crystal  space group  theory  bulk modulus K [GPa]
trigonal Mg<sub>6</sub>Ca<sub>2</sub>SrN<sub>6</sub>  P-31m, No. 162  PET-OMAD-S (machine-learned potential)  106
Ba5SrO2Se4  C2/m  SevenNet-l3i5 (machine-learned potential)  35
Ir2CuZn  P4mm  hybrid DFT (HSE06)  197
tetragonal NiV<sub>2</sub>Si<sub>2</sub>  P4/mbm, No. 127  PET-OMat-S (machine-learned potential)  174
RbBiIn2I6  R3  hybrid DFT (HSE06)  10
monoclinic In<sub>2</sub>TlKCl<sub>4</sub>  P2/m, No. 10  SevenNet-0 (machine-learned potential)  21
trigonal WVSe<sub>2</sub>Te<sub>2</sub>  P3m1, No. 156  rVV10  43
cubic AuRuNb<sub>6</sub>  Pm-3, No. 200  hybrid DFT (HSE06)  220
orthorhombic ordered MgHf<sub>0.5</sub>Ti<sub>0.5</sub>Ag<sub>4</sub>  Immm, No. 71  DFT-PBEsol  112
CaHfPt2Sn  I-4m2  rev-vdW-DF2  109
Zr3MoRu2  P4/mmm  PET-OMAD-S (machine-learned potential)  167
tetragonal AlCuTa<sub>2</sub>  I4/mmm, No. 139  hybrid DFT (HSE06)  174
rhombohedral ordered Sn<sub>0.4</sub>Si<sub>0.1</sub>Ge<sub>0.5</sub>  R3m, No. 160  GFN1-xTB (tight binding)  57
monoclinic ordered Cd<sub>0.75</sub>Hg<sub>0.25</sub>Se<sub>0.5</sub>S<sub>0.25</sub>Te<sub>0.25</sub>  Cm, No. 8  DFT-PBEsol  49
tetragonal InZn<sub>2</sub>LiO<sub>4</sub>  I-42m, No. 121  MACE-MPA-0 (machine-learned potential)  90
tetragonal NbTiSb  I4mm, No. 107  MACE-MPA-0 (machine-learned potential)  148
TlSbF6  R-3  DFT-PBEsol  14
Pd3CuAu2In6  R-3  MACE-MPA-0 (machine-learned potential)  71
Ba2CdSbO6  Fm-3m  SevenNet-0 (machine-learned potential)  102
tetragonal Ta<sub>2</sub>SrO<sub>6</sub>  P4/mmm, No. 123  DFT-PBEsol  212
rhombohedral Ni<sub>4</sub>Mo  R-3m, No. 166  MACE-MPA-0 (machine-learned potential)  215
trigonal TiWNbC<sub>3</sub>  P3m1, No. 156  PET-MAD-S 1.6 (machine-learned potential)  198
MgBeSn2As4  I-4  DFT-PBEsol  59
orthorhombic ordered LaTa<sub>0.5</sub>Nb<sub>1.5</sub>Rh<sub>2</sub>  C222, No. 21  PET-OMat-S (machine-learned potential)  117